Computed values

We ran PBE on a nanosheet of S2SnTe2Zr (biaxial in-plane strain ε = -0.75%) and found that its DOS near EF (about ±0.2 eV) is 0.278 states/eV per atom, its strain energy is 1.096 meV per atom and its average in-plane stress (tensile positive) is -0.515 N/m.
When NTiVZr (P-6m2) is calculated with PBEsol, the DOS near EF (about ±0.2 eV) is 1.146 states/eV per atom.
When PdPtSi2 (Pmc21) is calculated with RPBE, the DOS near EF (about ±0.2 eV) is 0.255 states/eV per atom.
We ran PBEsol on Al2LuO6Ti (P4/mmm) and found that its DOS near EF (about ±0.2 eV) is 0.291 states/eV per atom, its spin polarisation of the electronic states near the Fermi level is 99.90 % and its maximum local spin moment is 0.977 μ_B.
When HfMnPb2Si2 (C2/m) (on the lattice of NbMnPb2Si2) is calculated with optB88-vdW, the DOS near EF (about ±0.2 eV) is 0.636 states/eV per atom, the spin polarisation of the electronic states near the Fermi level is -29.76 % and the maximum local spin moment is 3.350 μ_B.
When CrLa2O6V (P4/mmm) is calculated with PBE, the DOS near EF (about ±0.2 eV) is 0.341 states/eV per atom, the spin polarisation of the electronic states near the Fermi level is 53.81 % and the maximum local spin moment is 2.623 μ_B.
When FeNb2Pt3 (R-3m) is calculated with LDA (remark: not the ground state), the DOS near EF (about ±0.2 eV) is 1.348 states/eV per atom, the spin polarisation of the electronic states near the Fermi level is -17.60 % and the maximum local spin moment is 2.048 μ_B.
When IrPtGeSi (Pm) is calculated with LDA, the DOS near EF (about ±0.2 eV) is 0.164 states/eV per atom.